DFT results

## dried amorphous SiO2, with strained, exposed Si and 1.4 free OH per nm², O atom (bonded to H and C, and to Si of the surface) of intact adsorbed BuOH, coverage 0.69 per nm²
PBEsol ΔSCF on r²SCAN+rVV10 geometries results
remark: its lab check passed, but had no case like this; one small patch, and a learned potential made the glass; the surface is metastable, as it has a lower form
core-level O 1s binding energy (from the vacuum level of the adsorbate-free surface, calibrated to one measured line): 541.00 eV
core-level O 1s binding-energy shift (relative to the substrate's own line): 2.82 eV

## melt-quenched amorphous InGaZnO₄ (quench rate 3 K/ps), O atom (bonded to 1 In, 1 Ga and 2 Zn; 3.61 Å from the defect) at an O vacancy holding one H (charge +1; as H on metal; the missing O was bonded to 1 In, 1 Ga and 2 Zn; nearest metals Zn at 1.7 Å, Zn at 1.8 Å, Ga at 2.1 Å, In at 3.0 Å and Zn at 3.2 Å)
HSE06 on r²SCAN geometries results
remark: such values missed their lab check; a learned potential made the glass; includes a lasting rearrangement of the glass
quadrupole coupling C_Q of ¹⁷O: -4.28 MHz

## freestanding (100)-oriented antipolar Pbca HfO₂ thin film with a thickness of 6 cation layers, reference cell for hkl: 10.0 × 5.2 × 5.0 Å, adsorbate loading per face: 1 NH₃ per 26 Å²
one-shot HSE06 on r²SCAN+rVV10 orbitals and geometries results
remark: not checked against measurements
surface energy (mean of both faces, relative to the crystal and free NH3 at 0 K): 1.1 J/m²
energy relative to the bulk monoclinic (P21/c) phase and free NH3 at 0 K: 353.7 meV per cation
energy of the crystal that it was cut from relative to the bulk monoclinic (P21/c) phase: 56.9 meV per cation
energy change from the bare film (per NH3 taken up, negative if favorable): -1.432 eV

## (2×2)-O_hcp/Ru(0001) at θ_O = 0.25, surface Ru atom (bonded to 9 Ru, and to O of the adsorbate; 1.2 Å below the adsorbate-free surface's top heavy atom; one of 2 alike) beside reacted MoO2Cl2 (split into ClMoO2 (on O and Ru) and Cl (on Ru)), adsorbate coverage of 0.99 per nm²
r²SCAN+rVV10 results
remark: other products may be lower
shortest bond length Ru-Ru: 2.56 Å
longest bond length Ru-Ru: 2.78 Å
bond length Ru-O (to the adsorbate): 2.13 Å